First-principles data

Calculations on a single Co adatom on Mo(100) with transition-state theory on r²SCAN+rVV10 with PBEsol's prefactor (remark: this method missed its lab check on barriers; functionals disagree on its spin; the slab's magnetism may be an artefact) yield an adatom hop rate per path along the second-easiest diffusion direction at 25 °C of 7e-06 s⁻¹, an adatom hop rate per path along the second-easiest diffusion direction at 100 °C of 0.026 s⁻¹, an adatom hop rate per path along the second-easiest diffusion direction at 250 °C of 310 s⁻¹ and an adatom hop rate per path along the second-easiest diffusion direction at 400 °C of 56000 s⁻¹.